HfO2 in Pca21, Zr on Hf's site next to a vacancy of O, charge -1, spin 1/2, on the O site with 4 Hf at a mean 2.18 Å, about C1 symmetry, nucleus: Hf with 6 O at 2.08 to 2.20 Å, 3.33 Å from the atom with the most spin | HSE (remark: hardly checked against measurements for such a metal; the electron may be partly the host's own; the orbital term is left out, and may be large; the isotropic part lacks core polarization) | ¹⁷⁷Hf principal hyperfine coupling constant (smallest in magnitude) -15.7 MHz | ¹⁷⁷Hf principal hyperfine coupling constant (middle by magnitude) -24.6 MHz | ¹⁷⁷Hf A-tensor eigenvalue of largest magnitude -27.9 MHz
reaction Ni(CH2CHCH2)(Cp)* → Ni(CH2CHCH2)* + (Cp)* on Al/Ni-terminated NiAl(110) precovered with 12.8 Al per nm², periodic surface cell of 0.94 square nanometres | rev-vdW-DF2 (remark: this method missed its lab check on clean surfaces' barriers; the barrier may be far too high, as the path may not begin at the reactant's lowest pose; the saddle has no imaginary mode on a rigid slab; DFT didn't follow the whole path) | apparent activation barrier, referenced to the gas-phase reactant -0.88 eV
Ni2Al3 in P-3m1, Ga migration by the vacancy mechanism, on Al's site, paired with a vacancy of Al | optB86b-vdW on r²SCAN geometries (remark: not checked against measurements) | Eb(solute–vacancy), with Eb > 0 for attraction 0.07 eV
HfSiO4 in I41/amd, Al on Si's site next to F on O's site, charge +1, spin 1/2, about C1 symmetry, nucleus: Hf with 8 O at 2.05 to 2.29 Å, 2.2 Å from the atom with the most spin | HSE (remark: the isotropic part lacks core polarization) | isotropic hyperfine coupling constant of ¹⁷⁷Hf -14.0 MHz | ¹⁷⁷Hf anisotropic hyperfine parameter b (A∥ = a + 2b) -0.77 MHz
hydroxylated bixbyite-type In2O3(111) (3.4 bridging OH nm⁻²), band of the antisymmetric Hf-Cl stretch of Cl bonded to Hf (mixed with the antisymmetric In-O stretch of O bonded to Hf and three In; the higher in wavenumber of 2 such; one mode per cell) at the reacting site after the step O-H* + HfCl4 → O-HfCl3* + HCl, slab model with a cell area of 1.8 nm² | GGA-PBEsol (remark: such values missed their lab check in r2SCAN+rVV10; the product may have lower forms; less sure, as it couples to atoms that were held) | harmonic vibrational wavenumber ν̃ 372 cm-1
isolated slab with 8 metal-atom layers built from bulk ferroelectric Pca21 ZrO2 in the (101) orientation, Ps ∥ c, surface O²⁻ count +1 on the positive face and −1 on the negative face per 37 Å² cell | one-shot HSE06 on r²SCAN+rVV10 orbitals and geometries (remark: not checked against measurements; the bare film is only metastable) | ionization energy shift with respect to the bare film (referenced to the bulk band edge, average of both faces) -0.64 eV
rutile SnO2 in P42/mnm, Co on Sn's site, net spin 1 μB at charge 0 and 2 μB at charge -1, in a metastable form at charge -1 | HISS (remark: a lower electronic state was found; such values missed their lab check) | luminescence band width at 0 K for capture of an electron by the defect with charge 0 0.60 eV | luminescence band width at 0 K for capture of a hole by the defect with charge -1 0.50 eV
Li in place of Al at the 180° domain wall on (10-10) in wurtzite AlN, the zigzag inversion boundary IDB*, charge -2, one defect per 185 Å² of wall, wall moving held flat | LDA on r²SCAN+rVV10 geometries (remark: not checked against measurements; uncorrected for its images' field, which can attract the wall) | activation energy of the single wall step that crosses the defect, taken in the easier direction 4.525 eV | ΔE‡ of the domain-wall step through the defect, harder direction 4.972 eV | overall migration barrier of the domain wall past the defect in the easier direction 6.061 eV | maximum cumulative energy rise as the domain wall passes the defect, harder direction 6.061 eV
(2×1)-reconstructed Si0.5Ge0.5(100) surface with every dimer atom capped by a single H, recoil ejection of SiH from the surface, kick along the outward normal to the group SiH as a whole, which has 2 Si-Ge and 1 Si-Si bonds to the surface and whose Si lies 1.50 Å below the highest atom, 1.22 nm² cell at 0 K | HSE06 on r²SCAN geometries (remark: not checked against measurements) | rigid separation energy of neutral SiH from the surface (no atoms relaxed) 6.83 eV
non-crystalline In-Ga oxide of metal composition In:Ga = 1:5, Ga atom (with a share of the trapped electrons; neighbours O at 1.84, 1.90 and 1.94 Å; nearest metal Ga at 2.42 Å; 1.64 Å from the defect) at an O vacancy (charge 0; the missing O was bonded to 3 Ga; nearest metals Ga at 1.5 Å, Ga at 1.6 Å, Ga at 2.3 Å, In at 3.5 Å and Ga at 3.7 Å) | HSE06 on r²SCAN geometries (remark: such values missed their lab check; a learned potential made the glass) | ⁷¹Ga NMR quadrupolar coupling parameter C_Q -21.3 MHz | EFG asymmetry parameter η 0.70
capacitor at V = 0 (film: wurtzite Zn0.67Mg0.33O (0001), both electrodes: NiAl (001) with Ni termination), t = 8 cation layers, ordered zigzag chains of minority cations, NiAl (CsCl type) strained to film, monodomain, abrupt interfaces | r²SCAN+rVV10 (remark: not checked against measurements; a band edge is near the Fermi level in r2SCAN+rVV10, so carriers may spill into the film) | ratio of the out-of-plane polarization in the middle of the film to that of the bulk 101 %
tetragonal (P42/nmc) ZrO2 with C on 1.56% of the anion sites and compensating vacancies on 1.56% of the O sites, stress-free, Zr32CO62 cell | r²SCAN+rVV10 | average Z*_Born(Zr) 5.42 e | average Z*_Born(O) -2.74 e | average Z*_Born(C) -3.54 e
dimer-reconstructed diamond(100)-(2×1) capped with one H per dimer atom, etch step (*C)2(*CH)CH + HF(g) → (*C)2(*CH)CF + H2(g) (HF replacing H), lateral cell size: 1.01 nm² | r²SCAN+rVV10 (remark: not checked against measurements) | binding energy of the reactant to the surface (negative if bound) -0.18 eV | ΔE_rxn with reactants and products at infinite separation 0.64 eV | energy change on forming the adsorbed products from the separated reactants 0.59 eV | desorption energy of the gas-phase product 0.05 eV
reaction Mo(NH3)Cp2* → Mo(NH3)(Cp)* + (Cp)* on Mo/N-terminated β-Mo2N(001) | optB88-vdW//rev-vdW-DF2 (remark: this method puts whole depositions too far uphill; an adsorbate's ring lies on the surface, and has nearly left its metal) | energy of reaction with all species adsorbed separately -0.10 eV
SiO2(101) (α-cristobalite, OSiMe3: 2.4 nm⁻², OH: 2.4 nm⁻²), O atom (in a molecule with no bond to the surface; bonded to 2 H; accepting an H bond from O, donating 2 H bonds to O) of intact adsorbed H2O, θ = 0.61 nm⁻² | r²SCAN ΔSCF on r²SCAN+rVV10 geometries (remark: not checked against measurements; one of several forms of this termination) | O 1s core-level shift with respect to O bound to 2 H atoms in gaseous H2O -2.19 eV | initial-state O 1s chemical shift referenced to O bonded to 2 H atoms in the free H2O molecule -0.32 eV | electronic relaxation part of the oxygen 1s XPS shift, referenced to O attached to 2 H in H2O vapour -1.87 eV
clean AlN(10-10), surface Al atom (bonded to 3 N, and to N of the adsorbate; 0.1 Å below the adsorbate-free surface's top heavy atom; one of 2 alike) beside intact adsorbed N2H4, θ = 1.08 nm⁻² | PBEsol ΔSCF on r²SCAN+rVV10 geometries (remark: its lab check passed, but had no case like this; its calibration, in a metal, may not carry over) | Al 2p3/2 core-level binding energy (CLBE, from the surface's pre-adsorption vacuum level, aligned to one measured peak) 77.94 eV
pentatitanium trisilicide in P63/mcm, no. 193, Be at an interstitial site | optB86b-vdW on r²SCAN geometries (remark: not checked against measurements) | heat of solution of Be from bulk beryllium 0.69 eV
titanium dioxide in P42/mnm, no. 136, rutile type, shear system (001)[010], other stress components held at zero | r²SCAN (remark: past the first instability in r2SCAN) | elastic strain energy per atom at a shear strain of 3.5% 5.1 meV atom⁻¹ | elastic strain energy per atom at a shear strain of 7% 20.4 meV atom⁻¹ | elastic strain energy per atom at a shear strain of 10.5% 46.1 meV atom⁻¹ | elastic strain energy per atom at a shear strain of 14% 82.1 meV atom⁻¹ | elastic strain energy per atom at a shear strain of 17.5% 128.4 meV atom⁻¹ | elastic strain energy per atom at a shear strain of 21% 184.7 meV atom⁻¹
gas-phase dissociation Ti(NMe2)3(OSiH3) → Ti(NMe2)2(OSiH3) + NMe2 | r²SCAN-D4//ωB97X-D3(BJ) (remark: not checked against measurements) | bond dissociation energy D_0 3.32 eV
gaseous ZrH3Cl, name: chlorotrihydridozirconium | binary-encounter-Bethe (BEB) theory on G0W0 levels//ωB97X-D3(BJ) (remark: not checked against measurements) | electron-impact ionisation rate coefficient for Maxwellian electrons at kT = 2 eV 2.4e-16 m³/s | electron-impact ionisation rate coefficient for Maxwellian electrons at kT = 3 eV 2.3e-15 m³/s | electron-impact ionisation rate coefficient for Maxwellian electrons at kT = 5 eV 1.5e-14 m³/s | electron-impact ionisation rate coefficient for Maxwellian electrons at kT = 10 eV 7.6e-14 m³/s
single H2O molecule on freestanding single-layer h-BN with a 13-atom pore of the three rings around one B, its 9 edge atoms each terminated by one H | r²SCAN+rVV10 (remark: r2SCAN+rVV10 missed its lab check on the few such cases measured; only a gas that has settled in a well meets a barrier) | ΔETS for permeation (vs. free gas) -0.285 eV
bare (0001)-oriented Ru, band of the skeletal bend at N bonded to two C and Ru (mixed with the skeletal bend at Ru bonded to N and 9 Ru; one mode per cell) at the reacting site after the step SiH3(NiPr2) → SiH3* + NiPr2*, slab model with a cell area of 1.0 nm² | rev-vdW-DF2 (remark: such values missed their lab check in r2SCAN+rVV10; the product may have lower forms) | harmonic vibrational wavenumber ν̃ 526 cm-1
the reaction Rh(cod)(Cp)* + O* → Rh(cyclo[CCHCHCHCH])(cod)* + OH* on Rh(100), cod: 1,5-cyclooctadiene | harmonic transition-state theory on r²SCAN+rVV10//rev-vdW-DF2 (remark: the same calculation in rev-vdW-DF2 missed its lab check on barriers) | log₁₀(k1/s⁻¹), forward step, per site with θ = 1 for each adsorbed reactant, T = 200 °C 4.4 | log₁₀(k1/s⁻¹), forward step, per site with θ = 1 for each adsorbed reactant, T = 300 °C 5.8 | log₁₀(k1/s⁻¹), forward step, per site with θ = 1 for each adsorbed reactant, T = 400 °C 6.8
non-crystalline Ga-Zn oxide of metal composition Ga:Zn = 2:1, Ga atom (bonded to 4 O; 3.94 Å from the defect) at an O vacancy (charge 0; the missing O was bonded to 2 Ga and 1 Zn; nearest metals Ga at 1.4 Å, Ga at 1.7 Å, Zn at 2.1 Å, Ga at 3.5 Å and Ga at 3.8 Å) | HSE06 on r²SCAN geometries (remark: such values missed their lab check; a learned potential made the glass) | ⁷¹Ga NMR quadrupolar coupling parameter C_Q 25.1 MHz
reaction of Pt(OH)F5 with H2O to form Pt(OH)2F4 and HF in the gas phase | ωB97M-V//ωB97X-D3(BJ) | κ_Eck at 100 °C for the highest-lying TS 1 | κ_Eck at 200 °C for the highest-lying TS 1 | κ_Eck at 300 °C for the highest-lying TS 1 | κ_Eck at 400 °C for the highest-lying TS 1
clean β-Si3N4(0001) slab, reacted Ti(NMe2)4 (split into C6H18N3Ti (on N and Si) and C2H6N (on Si)), θ = 0.67 nm⁻² | r²SCAN on r²SCAN+rVV10 geometries (remark: the surface is metastable, as it has a lower form; other products may be lower) | vacuum-level shift upon adsorption (vs. the adsorbate-free surface) -1.35 eV
tungsten disilicide in I4/mmm, no. 139, Hf diffusion by exchange with a vacancy, W sublattice, paired with V_W, rich limits at the elemental references or the onset of spontaneous vacancy formation, other compounds not considered | r²SCAN (remark: this method missed its lab check; may not be converged with the cell's size; an upper bound; diffusion in real samples may be far faster) | activation energy for diffusion including vacancy formation in the tungsten-rich limit 10.15 eV | activation energy for diffusion including vacancy formation in the silicon-rich limit 9.21 eV
A-lanthanum oxide, Y-Zr pair (Y_La–Zr_La), charge 0, spin 1/2, about Cs symmetry, nucleus: Y with 6 O at 2.25 to 2.41 Å, part of the defect, 3.95 Å from the atom with the most spin | HSE (remark: this charge is never the stable one; the isotropic part lacks core polarization) | ⁸⁹Y HFC principal value (smallest in magnitude) -5.96 MHz | intermediate-magnitude principal value of the ⁸⁹Y hyperfine tensor -6.07 MHz | largest-magnitude principal value of the ⁸⁹Y hyperfine tensor -6.74 MHz
interstitial Si near the interface of SiO2 on Si3N4, 6.6 Å into the amorphous Si3N4 from interface 2, bonded to 4 N at charge +4, bonded to 1 H + 2 N + 1 Si at charge -2 | TASK (remark: one site in one model; a metastable level in HSE06; the glass itself may hold the carrier; includes a wider rearrangement of the stack; its rebonding leaves an atom further out short of a bond; the defect moves or rebonds away from this site; not converged with the cell's size; the same calculation in HSE06 missed its lab check) | trap energy ET − EV for the +4/+3 transition, with respect to the a-Si3N4 valence band 0.80 eV
5-atom Sn cluster on the bare TaC(100) surface, lowest-energy isomer identified, without surface reaction | GGA-PBEsol (remark: the same calculation in r2SCAN+rVV10 missed its lab check; a larger cell may hold a lower, longer shape; the program warned about an electronic state) | per-atom atomisation energy of the adsorbed cluster into gas-phase atoms, leaving the clean slab 3.86 eV
non-crystalline In-Zn oxide of metal composition In:Zn = 2:1, O atom (neighbours Zn at 1.98 Å (which has 4 O), Zn at 2.00 Å (4 O), Zn at 2.16 Å (4 O), In at 2.20 Å (5 O); 1.61 Å from the defect) at an O vacancy (charge +2; the missing O was bonded to 1 In and 3 Zn; nearest metals Zn at 1.8 Å, Zn at 2.0 Å, In at 2.7 Å, Zn at 2.7 Å and In at 3.3 Å) | r²SCAN (remark: such values missed their lab check; a learned potential made the glass) | ¹⁷O quadrupolar coupling constant C_Q -1.92 MHz | EFG asymmetry parameter η 0.40
F dopant at the O site of amorphous Ga-Zn-O with cation ratio Ga:Zn = 1:1, O site, d(Ga–O) = 1.86, 1.87 Å and d(Zn–O) = 1.93 Å in the defect-free cell | HSE (remark: a learned potential made the glass; not checked against measurements; one site in one model) | reaction energy ΔE for V_O (charge 0) + ½F2 → filled site (charge +1) with EF at the conduction band minimum (negative if favourable) -3.71 eV | reaction energy ΔE for V_O (charge +2) + ½F2 → filled site (charge +1) with EF at the conduction band minimum (negative if favourable) -5.01 eV